Calculated properties

At the r²SCAN level, the 119Sn Mössbauer spectrum of MnSnF4 (P-1) shows a Sn isomer shift relative to CaSnO3 or SnO2 of 3.83 mm/s, a Sn quadrupole splitting of 1.62 mm/s, an electric field gradient Vzz at Sn of -19.1 ×10²¹ V/m² and an asymmetry parameter η of the Sn EFG tensor of 0.34.
According to r2SCAN+rVV10, tin-119 Mössbauer spectra of Y6SnSb2 (P-62m) has a Sn isomer shift relative to CaSnO3 or SnO2 of 1.77 mm/s, a Sn quadrupole splitting of 1.02 mm/s, an electric field gradient Vzz at Sn of -12.4 ×10²¹ V/m² and an asymmetry parameter η of the Sn EFG tensor of 0.03.
At the r2SCAN+rVV10 level, tin-119 Mössbauer spectra of Na2Mg3SnAs4 (Cm) shows a Sn isomer shift relative to CaSnO3 or SnO2 of 1.73 mm/s, a Sn quadrupole splitting of 0.65 mm/s, an electric field gradient Vzz at Sn of -6.98 ×10²¹ V/m² and an asymmetry parameter η of the Sn EFG tensor of 0.92.
At the r²SCAN level, tin-119 Mössbauer spectra of MnSnWO6 (P-31c) shows a Sn isomer shift relative to CaSnO3 or SnO2 of 0.12 mm/s, a Sn quadrupole splitting of -0.34 mm/s, an electric field gradient Vzz at Sn of 4.13 ×10²¹ V/m² and an asymmetry parameter η of the Sn EFG tensor of 0.00.
According to r²SCAN, tin-119 Mössbauer spectra of Ca2Ni2Sn (C2/c) has a Sn isomer shift relative to CaSnO3 or SnO2 of 1.73 mm/s, a Sn quadrupole splitting of 0.41 mm/s, an electric field gradient Vzz at Sn of -4.96 ×10²¹ V/m² and an asymmetry parameter η of the Sn EFG tensor of 0.17.
According to r²SCAN, tin-119 Mössbauer spectra of Ca3Zn2Sn (Cmmm) has a Sn isomer shift relative to CaSnO3 or SnO2 of 2.13 mm/s, a Sn quadrupole splitting of -0.65 mm/s, an electric field gradient Vzz at Sn of 7.53 ×10²¹ V/m² and an asymmetry parameter η of the Sn EFG tensor of 0.48.
According to r²SCAN, tin-119 Mössbauer spectra of Sc3Ni8Sn (P3m1) has a Sn isomer shift relative to CaSnO3 or SnO2 of 1.54 mm/s, a Sn quadrupole splitting of 0.14 mm/s, an electric field gradient Vzz at Sn of -1.73 ×10²¹ V/m² and an asymmetry parameter η of the Sn EFG tensor of 0.00.
At the r²SCAN level, tin-119 Mössbauer spectra of Sr4MnSn3O12 (Im-3m) shows a Sn isomer shift relative to CaSnO3 or SnO2 of -0.05 mm/s, a Sn quadrupole splitting of -0.47 mm/s, an electric field gradient Vzz at Sn of 5.67 ×10²¹ V/m² and an asymmetry parameter η of the Sn EFG tensor of 0.00.
At the r2SCAN+rVV10 level, tin-119 Mössbauer spectra of BiAuSnTe3 (P21/m) shows a Sn isomer shift relative to CaSnO3 or SnO2 of 3.57 mm/s, a Sn quadrupole splitting of -0.52 mm/s, an electric field gradient Vzz at Sn of 5.87 ×10²¹ V/m² and an asymmetry parameter η of the Sn EFG tensor of 0.62.
At the r²SCAN level, tin-119 Mössbauer spectra of V6RhSn (Pm-3) shows a Sn isomer shift relative to CaSnO3 or SnO2 of 1.50 mm/s, a Sn quadrupole splitting of -0.03 mm/s, an electric field gradient Vzz at Sn of 0.32 ×10²¹ V/m² and an asymmetry parameter η of the Sn EFG tensor of 0.00.
At the r2SCAN+rVV10 level, tin-119 Mössbauer spectra of LaAgSnSe3 (Cmcm) shows a Sn isomer shift relative to CaSnO3 or SnO2 of 3.93 mm/s, a Sn quadrupole splitting of 0.38 mm/s, an electric field gradient Vzz at Sn of -4.18 ×10²¹ V/m² and an asymmetry parameter η of the Sn EFG tensor of 0.79.
According to r²SCAN, tin-119 Mössbauer spectra of LaMgCrSnO6 (Pc) has a Sn isomer shift relative to CaSnO3 or SnO2 of 0.16 mm/s, a Sn quadrupole splitting of -0.23 mm/s, an electric field gradient Vzz at Sn of 2.69 ×10²¹ V/m² and an asymmetry parameter η of the Sn EFG tensor of 0.42.
According to r²SCAN, tin-119 Mössbauer spectra of Y2Cu2Sn (Immm) has a Sn isomer shift relative to CaSnO3 or SnO2 of 1.56 mm/s, a Sn quadrupole splitting of -0.07 mm/s, an electric field gradient Vzz at Sn of 0.87 ×10²¹ V/m² and an asymmetry parameter η of the Sn EFG tensor of 0.27.
According to r²SCAN, tin-119 Mössbauer spectra of Sr2PbSnO6 (P21/c) has a Sn isomer shift relative to CaSnO3 or SnO2 of 0.16 mm/s, a Sn quadrupole splitting of -0.09 mm/s, an electric field gradient Vzz at Sn of 1.02 ×10²¹ V/m² and an asymmetry parameter η of the Sn EFG tensor of 0.75.
According to r²SCAN, tin-119 Mössbauer spectra of Sc4SnN2S (P-6m2) has a Sn isomer shift relative to CaSnO3 or SnO2 of 2.13 mm/s, a Sn quadrupole splitting of 2.76 mm/s, an electric field gradient Vzz at Sn of -33.3 ×10²¹ V/m² and an asymmetry parameter η of the Sn EFG tensor of 0.00.
According to r²SCAN, the 119Sn Mössbauer spectrum of DyRhSn (P-62m) has a Sn isomer shift relative to CaSnO3 or SnO2 of 1.70 mm/s, a Sn quadrupole splitting of 0.70 mm/s, an electric field gradient Vzz at Sn of -8.09 ×10²¹ V/m² and an asymmetry parameter η of the Sn EFG tensor of 0.52.
At the r²SCAN level, tin-119 Mössbauer spectra of Cu2InSn (Amm2) shows a Sn isomer shift relative to CaSnO3 or SnO2 of 2.21 mm/s, a Sn quadrupole splitting of -0.46 mm/s, an electric field gradient Vzz at Sn of 5.21 ×10²¹ V/m² and an asymmetry parameter η of the Sn EFG tensor of 0.67.
According to r2SCAN+rVV10, the 119Sn Mössbauer spectrum of Ag2SnTe2S (Cmc21) has a Sn isomer shift relative to CaSnO3 or SnO2 of 1.90 mm/s, a Sn quadrupole splitting of 1.24 mm/s, an electric field gradient Vzz at Sn of -14.5 ×10²¹ V/m² and an asymmetry parameter η of the Sn EFG tensor of 0.46.
At the r²SCAN level, the 119Sn Mössbauer spectrum of La10Sn3Ge3 (P-62m) shows a Sn isomer shift relative to CaSnO3 or SnO2 of 1.89 mm/s, a Sn quadrupole splitting of -0.56 mm/s, an electric field gradient Vzz at Sn of 6.58 ×10²¹ V/m² and an asymmetry parameter η of the Sn EFG tensor of 0.47.
According to r²SCAN, the 119Sn Mössbauer spectrum of MgIn3Sn (P21/c) has a Sn isomer shift relative to CaSnO3 or SnO2 of 2.58 mm/s, a Sn quadrupole splitting of -1.11 mm/s, an electric field gradient Vzz at Sn of 11.8 ×10²¹ V/m² and an asymmetry parameter η of the Sn EFG tensor of 0.93.
According to r2SCAN+rVV10, the 119Sn Mössbauer spectrum of Cs2Mg3SnAs4 (Cm) has a Sn isomer shift relative to CaSnO3 or SnO2 of 1.74 mm/s, a Sn quadrupole splitting of 0.77 mm/s, an electric field gradient Vzz at Sn of -8.19 ×10²¹ V/m² and an asymmetry parameter η of the Sn EFG tensor of 0.95.
At the r²SCAN level, tin-119 Mössbauer spectra of Hf2NiSn (P21/m) shows a Sn isomer shift relative to CaSnO3 or SnO2 of 1.67 mm/s, a Sn quadrupole splitting of -0.68 mm/s, an electric field gradient Vzz at Sn of 7.98 ×10²¹ V/m² and an asymmetry parameter η of the Sn EFG tensor of 0.43.
At the r²SCAN level, tin-119 Mössbauer spectra of SrLa2Sn2 (P4/mbm) shows a Sn isomer shift relative to CaSnO3 or SnO2 of 1.87 mm/s, a Sn quadrupole splitting of -1.46 mm/s, an electric field gradient Vzz at Sn of 17.6 ×10²¹ V/m² and an asymmetry parameter η of the Sn EFG tensor of 0.03.
According to r²SCAN, the 119Sn Mössbauer spectrum of Fe2SnSb2 (C2/c) has a Sn isomer shift relative to CaSnO3 or SnO2 of 2.28 mm/s, a Sn quadrupole splitting of -2.24 mm/s, an electric field gradient Vzz at Sn of 27.0 ×10²¹ V/m² and an asymmetry parameter η of the Sn EFG tensor of 0.12.
At the r2SCAN+rVV10 level, tin-119 Mössbauer spectra of Rb4SnGeSe6 (P1) shows a Sn isomer shift relative to CaSnO3 or SnO2 of 1.49 mm/s, a Sn quadrupole splitting of 1.14 mm/s, an electric field gradient Vzz at Sn of -12.1 ×10²¹ V/m² and an asymmetry parameter η of the Sn EFG tensor of 0.92.
According to r2SCAN+rVV10, the 119Sn Mössbauer spectrum of La6SnSb5 (C2/m) has a Sn isomer shift relative to CaSnO3 or SnO2 of 2.10 mm/s and a Sn quadrupole splitting of -0.17 mm/s.
According to r²SCAN, tin-119 Mössbauer spectra of Sr2Au4SnSi3 (P-4m2) has a Sn isomer shift relative to CaSnO3 or SnO2 of 2.08 mm/s, a Sn quadrupole splitting of 1.15 mm/s, an electric field gradient Vzz at Sn of -13.9 ×10²¹ V/m² and an asymmetry parameter η of the Sn EFG tensor of 0.00.
At the r2SCAN+rVV10 level, tin-119 Mössbauer spectra of SnGeTe2 (R-3m) shows a Sn isomer shift relative to CaSnO3 or SnO2 of 3.44 mm/s, a Sn quadrupole splitting of 0.03 mm/s, an electric field gradient Vzz at Sn of -0.33 ×10²¹ V/m² and an asymmetry parameter η of the Sn EFG tensor of 0.00.
According to r2SCAN+rVV10, the 119Sn Mössbauer spectrum of Au3Sn2Bi2 (C2/m) has a Sn isomer shift relative to CaSnO3 or SnO2 of 2.23 mm/s, a Sn quadrupole splitting of -0.79 mm/s, an electric field gradient Vzz at Sn of 8.88 ×10²¹ V/m² and an asymmetry parameter η of the Sn EFG tensor of 0.66.
At the r2SCAN+rVV10 level, tin-119 Mössbauer spectra of Cs2SnI4 (I4/mmm) shows a Sn isomer shift relative to CaSnO3 or SnO2 of 3.85 mm/s, a Sn quadrupole splitting of -0.14 mm/s, an electric field gradient Vzz at Sn of 1.74 ×10²¹ V/m² and an asymmetry parameter η of the Sn EFG tensor of 0.00.
At the r²SCAN level, tin-119 Mössbauer spectra of CuNiSnO4 (Imma) shows a Sn isomer shift relative to CaSnO3 or SnO2 of 0.33 mm/s, a Sn quadrupole splitting of -0.82 mm/s, an electric field gradient Vzz at Sn of 8.92 ×10²¹ V/m² and an asymmetry parameter η of the Sn EFG tensor of 0.84.
According to r2SCAN+rVV10, the 119Sn Mössbauer spectrum of Cs3Ce3SnS8 (R-3m) has a Sn isomer shift relative to CaSnO3 or SnO2 of 1.94 mm/s and a Sn quadrupole splitting of 0.02 mm/s.